With HSE06, we obtain for InGaAs2(001) (P-4m2) [zincblende (100)] deposited on CuBr(100) (F-43m), lattice match 2 (remark: not checked against measurements) a VBM of InGaAs2 relative to CuBr of -0.01 eV.
Calculations on Sr3V2O8(0001) (R-3m) deposited on Bi2OS2(001) (P4/nmm) with r2SCAN+rVV10 with HSE06 band edges yield a VBM of Sr3V2O8 relative to Bi2OS2 of -0.95 eV and a CBM of Sr3V2O8 relative to Bi2OS2 of 3.62 eV.
With r2SCAN+rVV10 with HSE06 band edges, we obtain for Cu2O(110) (Pn-3m) deposited on Cu2CdSnTe4(001) (I-42m) (remark: this method missed its lab check) a VBM of Cu2O relative to Cu2CdSnTe4 of -0.29 eV.
With r2SCAN+rVV10 with HSE06 band edges, we obtain for FeSe2(101) (Pnnm) deposited on ZnGa2Te4(100) (I-4) a VBM of FeSe2 relative to ZnGa2Te4 of 0.58 eV and a CBM of FeSe2 relative to ZnGa2Te4 of 0.60 eV.
Calculations on ScVO4(101) (I41/amd) deposited on Li2AgSb(110) (F-43m) with r2SCAN+rVV10 with HSE06 band edges (remark: this method missed its lab check) yield a VBM of ScVO4 relative to Li2AgSb of -4.31 eV and a CBM of ScVO4 relative to Li2AgSb of -0.84 eV.
With r2SCAN+rVV10 with HSE06 band edges, we obtain for C(110) (Fd-3m) deposited on ZrS3(001) (P21/m) a VBM of C relative to ZrS3 of -0.27 eV and a CBM of C relative to ZrS3 of 3.07 eV.
Calculations on RbF(100) (Fm-3m) deposited on Bi2Te3(0001) (R-3m) with r2SCAN+rVV10 with HSE06 band edges yield a VBM of RbF relative to Bi2Te3 of -2.08 eV and a CBM of RbF relative to Bi2Te3 of 5.58 eV.
Calculations on TlCl(110) (Pm-3m) deposited on Bi2Te3(0001) (R-3m) with r2SCAN+rVV10 with HSE06 band edges yield a VBM of TlCl relative to Bi2Te3 of -0.60 eV and a CBM of TlCl relative to Bi2Te3 of 1.53 eV.
With r2SCAN+rVV10 with dielectric-dependent hybrid r2SCAN band edges, we obtain for ScN(100) (Fm-3m) deposited on SiC(110) (F-43m) (remark: this method missed its lab check) a VBM of ScN relative to SiC of 0.66 eV.
With r2SCAN+rVV10 with HSE06 band edges, we obtain for Bi2OS2(001) (P4/nmm) deposited on Y2Si2O7(110) (C2/m) a VBM of Bi2OS2 relative to Y2Si2O7 of 2.47 eV and a CBM of Bi2OS2 relative to Y2Si2O7 of -3.48 eV.
With r2SCAN+rVV10 with HSE06 band edges, we obtain for FeSe2(010) (Pnnm) deposited on MoTe2(0001) (P63/mmc) a VBM of FeSe2 relative to MoTe2 of -0.20 eV and a CBM of FeSe2 relative to MoTe2 of 0.16 eV.
With r2SCAN+rVV10 with HSE06 band edges, we obtain for I4/mcm SrS2(100) on Pnma Cd2GeAs4(100) a VBM of SrS2 relative to Cd2GeAs4 of -0.36 eV and a CBM of SrS2 relative to Cd2GeAs4 of 1.26 eV.
With r2SCAN+rVV10 with HSE06 band edges, we obtain for SnS(100) (Pnma) deposited on As2Te3(001) (C2/m) (remark: this method missed its lab check) a VBM of SnS relative to As2Te3 of -0.03 eV.
With r2SCAN+rVV10 with HSE06 band edges, we obtain for Ca3BiN(110) (Pm-3m) deposited on LiNbO2(0001) (P63/mmc) (remark: this method missed its lab check) a VBM of Ca3BiN relative to LiNbO2 of 1.01 eV.
With r2SCAN+rVV10 with HSE06 band edges, we obtain for GeTe(11-20) (R3m) deposited on Na3As(0001) (P63/mmc) (remark: this method missed its lab check) a VBM of GeTe relative to Na3As of 0.45 eV.
Calculations on F-43m InP(100) on I-42d MgGeAs2(001) with r2SCAN+rVV10 (remark: not checked against measurements) yield a VBM of InP relative to MgGeAs2 of -0.15 eV.